First-principles data

Compound	Space group	Case	Functional	Remark	Result
α-cristobalite SiO2(101) with 4.9 single silanols per nm²	-	reaction O-Zr(MeCp)2(OMe)* + NH3 → O-Zr(MeCp)2(NH2)* + MeOH (co-reactant's ligand exchange; following O-H* + Zr(MeCp)2Me(OMe) → O-Zr(MeCp)2(OMe)* + CH4; the grafted Zr is bonded to one O of the surface), 1.63 nm² cell	RPBE//r²SCAN+rVV10	not checked against measurements	adsorption energy E_ads of the reactant (negative = exothermic) -0.19 eV; overall reaction energy ΔE (isolated reactants → isolated products) 0.53 eV; reaction energy from isolated reactants to adsorbed products (before desorption) 0.19 eV; gaseous product desorption energy 0.34 eV
amorphous indium gallium oxide with an atomic In:Ga ratio of 1:5	-	Ga atom (bonded to 5 O; 3.94 Å from the defect) at an O vacancy holding one H (charge -1; as H on metal; the missing O was bonded to 1 In and 2 Ga; nearest metals Ga at 1.3 Å, Ga at 2.0 Å, In at 2.2 Å, Ga at 3.5 Å and Ga at 3.6 Å)	LAK on r²SCAN geometries	such values missed their lab check; a learned potential made the glass; metals trap two of the electrons, and in HSE06 such forms are almost never as stable as charge +1	C_Q(⁷¹Ga) 21.6 MHz
amorphous InGaZnO_x (In/Ga/Zn molar ratio 5/1/6)	-	H on metal at an O vacancy holding one H (charge -1; with two electrons trapped on metals)	LAK on r²SCAN geometries	such values missed their lab check, which had only other elements; a learned potential made the glass; most sites may ionize in a larger cell; some sites aren't minima in HSE06; some sites include a lasting rearrangement of the glass; most sites are probably less stable than at charge +1	size of the quadrupole coupling C_Q of ²H, mean over the 10 sites where it's bonded to 1 In and 1 Zn 0.062 MHz; mean magnitude of the nuclear quadrupole coupling constant C_Q of ²H over the 3 sites bonded to 2 Zn 0.075 MHz
third transition state in the aqueous cleavage of the Si-O bond of Si(NH2)3-OSiH3 (a cluster model of silicon oxynitride) by HO2⁻ (keeping its O-O bond)	-	3 further explicit waters, etchant at 1 mol/L, associative path; at this point: Si-O forms	B3LYP-D4/C-PCM	-	distance between the central Si and the leaving O 1.730 Å; abs(ν_imag) 91 cm⁻¹; Si···O distance for the bond being formed 2.640 Å; bond angle between the attacking and departing groups 77 deg
aqueous H2PO4⁻ cleavage of the Si-O bond of Si(OH)2-O in a Si(OH)2O(SiH2O)4 ring cluster for SiO2	-	3 additional explicit H₂O, etchant at 1 mol L⁻¹, alternative pathway (associative) rather than the lowest found	ωB97M-V/C-PCM//B3LYP-D4	this method missed its lab check	activation free energy at 25 °C (largest rise from the reactants or any earlier minimum) 73.6 kJ mol⁻¹
4H-carborundum	P6_3mc	Mg substitutional on Si neighboring an As substitutional on Si, 4H polytype, charge 0, spin 1/2, on the quasi-cubic site of Si and the quasi-cubic site of Si, about C1 symmetry, nucleus: As with 4 C at 1.86 to 1.93 Å, part of the defect, 5.01 Å from the atom with the most spin	DD-PBE0 on HSE06 geometries	the isotropic part lacks core polarization	isotropic part of the ⁷⁵As hyperfine interaction 0.59 MHz; ⁷⁵As dipolar hyperfine coupling A_dip (A∥ = A_iso + 2A_dip) 1.34 MHz
aqueous Si–Ge oxidation reaction between H2O2 and the Si(GeH3)(OH)2–GeH3 molecular cluster model of SiGe	-	6 extra explicit H2O, [etchant] = 1 M, multistep oxidation pathway	B3LYP-D4/C-PCM	this method missed its lab check; ωB97M-V's barriers for Ge and SiGe are far above those from measured etch rates	ΔG(lower → upper point) at T = 25 °C using the barrier-determining pair from ωB97M-V 71.6 kJ mol⁻¹
hydroxylated bixbyite-type In2O3(111), 3.4 bridging OH/nm²	-	etch step *In + *OH + HF(g) + HF(g) → *In-F + HF(g) + H2O(g) (HF turning OH into H2O, with a second HF as the proton's relay), simulation cell of 1.78 nm²	rev-vdW-DF2//r²SCAN+rVV10	not checked against measurements; a barrierless path may exist; a higher saddle may lie on the way; includes a rearrangement after desorption; the saddle covers only a later part of the step; the saddle may be that of another motion	maximum energy increase from any state to any later state along the reaction path, counting desorption 1.70 eV